With r²SCAN, we obtain for Y6Cu2Ag [Immm, #71] a heat of formation of -0.2 eV per atom. With r²SCAN, we obtain for NiRhGa [C2/m, #12] a heat of formation of -0.4 eV per atom. Calculations on Y7GaCr8Te8O48 [P-1] with r2SCAN+U yield a heat of formation of -2.3 eV per atom. Calculations on Rb2CeF6 [Cmcm, #63] (spin-restricted) with r²SCAN yield a heat of formation of -3.6 eV per atom.